Simulation summary

At the the RPA on the bulk modulus (on r2SCAN's orbitals) level, MgNi₂Sn (#225) shows a B_RPA of 125.2 GPa.

According to the RPA on a second structure type (on r2SCAN's orbitals), ScNbN₂ (#166) has a relative energy ΔE of the chalcopyrite structure (RPA) of 459 meV per atom and an absolute energy difference with respect to the chalcopyrite polymorph in the random-phase approximation of 459 meV per atom.

At the r2SCAN level, V₄Zn₅(301) (#139) shows an electron work function of 4.61 eV.

At the r2SCAN level, Th₄NSe₃ (#65) shows a formation energy of -1.63 eV per atom.

According to diffusion Monte Carlo on cohesion (with LDA's fixed nodes), CdAl4As4S (R3m) has a DMC cohesive energy of 3.70 eV per atom.

At the r2SCAN+rVV10 level, Cd₃AsI₃ (#6) shows a G of 7.5 GPa and a Young's modulus of 20 GPa.

According to r2SCAN, the (100) surface of Hf2BeSi (P21/m) has a specific surface energy of 1.97 J/m2.

According to r2SCAN, Sr₂NiRh₂(010) (#64) has a specific surface energy of 0.70 J/m2.

At the HSE06 level, BaCa₂MgSi₂O₈ (#147) shows a calculated minimum vertical gap between the valence and conduction bands of 7.06 eV and a calculated band gap with SOC of 6.93 eV.

At the PBEsol+DMFT at 600 K with a fixed double counting level, Ru5ZnSi4 (P4/mmm) shows a share of the density of states projected onto magnetic ions at the poorer gap edge in dynamical mean-field theory (0 if there is no gap or a wide band sets it) of 0.00 %.

According to r2SCAN+U, MgCoGe2O6 (C2/c) has a bulk modulus B_0 of 133 GPa.

According to r2SCAN, SrO2 (Immm) has a net magnetization of 0.00 μB/atom.

According to r2SCAN+DMFT at 600 K with a fixed double counting, paramagnetic, V₂Cr₂C₃ (#63) (double counting: fixed, bands: r2scan, kelvin: 600) has a correlation-induced mass enhancement calculated with DMFT of 1.35, a DMFT-calculated electronic heat capacity coefficient per f.u. of 19.2 mJ/(mol K²), a maximum persistent local magnetic moment along one axis in the paramagnetic state (DMFT) of 0.47 μ_B and a largest DMFT instantaneous on-site magnetic moment (z component) of 1.99 μ_B.

At the r2SCAN+rVV10 level, Sn2Te3 (R-3m) shows a G of 8 GPa and a Young's modulus of 23 GPa.

When PbS (Fm-3m) is measured, the density is 7.58 g/cm³ (galena) and the cohesive energy is 570 kJ/mol (heats of formation). At the r2SCAN level, B1 PbS shows a density of 7.45 g cm⁻³, a signed distance to the hull of all other phases (positive above) of -367 meV per atom and a cohesive energy (E_coh) of 3.55 eV per atom.

According to derived from diffusion Monte Carlo on cohesion (with LDA's fixed nodes) and from the RPA on formation and cohesion (on r2SCAN's orbitals), alpha-SrCN₂ has a RPA underestimation of the cohesive energy of 0.22 eV per atom.